Zirconium-site rhodium (RhZr) in zirconium silicate (ZrSiO$_4$) in I4$_1$/amd was studied in DFT (r2SCAN) (remark: this charge state isn't settled), where its Bader charge of the Rh atom in charge state -2 equals 1.31 e.